orthorhombic Ga₃AlRb₄Si₂Ge₂ (space group #44), +0.8% uniaxial deformation along [001] by DFT-PBEsol → volume 29.4 Å³ per atom
orthorhombic Ta-W-Mo-Pt compound Ta₄WMoPt₂ (space group #38) by DFT-PBEsol → lowest optical phonon at the zone centre (negative if imaginary) 61.01 cm⁻¹
rhombohedral zirconium indium carbide (Zr₂InC) (space group #160) by r2SCAN+SOC → density of states within about 0.2 eV of the Fermi level 0.255 states/eV per atom, mean Fermi velocity 5.903 10⁵ m/s
tetragonal europium palladium germanide (EuPdGe₃) (space group #107) by SevenNet-l3i5 (machine-learned potential) → volume 20.7 Å³ per atom
triclinic Sn₂S₃Se (space group #2), -0.8% equibiaxial strain in (100) by rVV10 → energy relative to the unstrained cell 1.258 meV/atom, mean in-plane stress, positive in tension -1.020 GPa
rhombohedral GeSiC₂ (space group #160) by DFT (LDA) → volume 11.4 Å³ per atom
tetragonal BeBa₃N₂O (space group #123) by AFQMC → cohesive energy 4.461 eV/atom
cubic Pt-Ga compound Pt₃Ga (space group #221), at the lattice parameters of Pt₃Pb by DFT-HSE06 → computed band gap 0.00 eV
rhombohedral cadmium zinc tin oxide (CdZnSn₂O₆) (space group #146), at the lattice parameters of CoZnSn₂O₆ by HISS (remark: without LO-TO splitting) → top optical phonon 729 cm⁻¹
trigonal RuSrTeO₆ (space group #149), -1.6% uniaxial deformation along [0001] by DFT-PBEsol (remark: without LO-TO splitting) → top optical phonon 663 cm⁻¹
tetragonal Zn-Ti-Ta compound ZnTiTa (space group #129) by DFT-PBEsol → density of states within about 0.2 eV of the Fermi level 0.748 states/eV per atom, shear modulus (Hill average) 52.97 GPa, Young's modulus (Hill average) 140.5 GPa, elastic constant C11 188.6 GPa, elastic constant C12 119.2 GPa, elastic constant C13 104.0 GPa
monoclinic Li₂SiSe₂S (space group #9) by SevenNet-l3i5 (machine-learned potential) → shear modulus (Hill average) 12.79 GPa, Young's modulus (Hill average) 33.26 GPa, highest zone-centre vibration of the computed cell 519.5 cm⁻¹, energy of mixing from Li2SiSe3 and Li2SiS3 in the Cc structure 0.446 meV/atom, Poisson's ratio (Hill average) 0.300, longitudinal speed of sound in a polycrystal 3.956 km/s
CdHgZn5S7 (space group R3m) by DFT-PBEsol (remark: without LO-TO splitting) → top optical phonon 342 cm⁻¹
GaAl4P2As3 (space group I-4m2), -0.75% uniaxial strain along [110] by DFT-PBEsol (remark: without LO-TO splitting) → top optical phonon 431 cm⁻¹
orthorhombic rubidium potassium scandium fluoride (RbKScF₅) (space group #47), at the lattice parameters of RbKAlF₅ by DFT-PBEsol → lowest optical phonon at the zone centre (negative if imaginary) -109.1 cm⁻¹, mean electronic relative permittivity 2.118, long-wavelength refractive index (mean over directions) 1.455
monoclinic Al₄N₃P (space group #6), (001) plane strained biaxially by +3%, remaining dimensions unchanged by DFT-PBEsol → lowest optical phonon at the zone centre (negative if imaginary) 159.7 cm⁻¹
hexagonal zirconium titanium nitride (ZrTi₂N₃) (space group #187) by PET-OMAD-S (machine-learned potential) → bulk modulus 243 GPa
orthorhombic Mn-Fe-Al compound MnFe₂Al₃ (space group #65) by MACE-MPA-0 (machine-learned potential) → highest zone-centre vibration of the computed cell 350.9 cm⁻¹
orthorhombic RuNO₂F₆ (space group #65) by r2SCANh → largest spin moment on one atom 1.883 μB
BaAgBi (space group P63/mmc) by DFT-HSE06 (remark: without LO-TO splitting) → top optical phonon 123 cm⁻¹
triclinic tantalum arsenide (TaAs₂) (space group #2) by DFT-HSE06 → volume 17.8 Å³ per atom
trigonal La₂Ag₂SiZn (space group #156), at the lattice parameters of La₂Ag₂SiSn by DFT-PBEsol → resistivity times mean free path, ρλ (along c) 11.57 10⁻¹⁶ Ω m²
rhombohedral tin germanide (SnGe₃) (space group #166), +2% uniaxial deformation along [112̄0] by DFT-r2SCAN → lowest optical phonon at the zone centre (negative if imaginary) 40.10 cm⁻¹
orthorhombic scandium molybdenum nitride (ScMoN₃) (space group #63) by PET-OMAD-S (machine-learned potential) → energy of formation -0.95 eV per atom
orthorhombic B₂NP (space group #31), at 9 GPa by DFT-HSE06 → computed band gap 1.10 eV
monoclinic cadmium mercury zinc selenide (Cd₂HgZnSe₄) (space group #8), -1.6% equibiaxial strain in (001) by DFT-r2SCAN → lowest optical phonon at the zone centre (negative if imaginary) 20.03 cm⁻¹
cubic niobium iridium silicide (NbIrSi) (space group #216), at the lattice parameters of NbIrGe by DFT (LDA) (remark: without LO-TO splitting) → top optical phonon 273 cm⁻¹
orthorhombic Zr-Mo-Ir compound Zr₃MoIr₂ (space group #65) by DFT-r2SCAN → density of states within about 0.2 eV of the Fermi level 0.414 states/eV per atom
monoclinic calcium manganese nitride (Ca₂MnN₂) (space group #12) by MACE-MPA-0 (machine-learned potential) (remark: without LO-TO splitting) → top optical phonon 563 cm⁻¹
KCN (space group Pmmn) by DFT (LDA) → computed band gap 4.96 eV
tetragonal Hf₂SiGeO₈ (space group #119) by SevenNet-0 (machine-learned potential) → volume 11.4 Å³ per atom
tetragonal Hf₂CB (space group #129) by DFT-r2SCAN → volume 13.2 Å³ per atom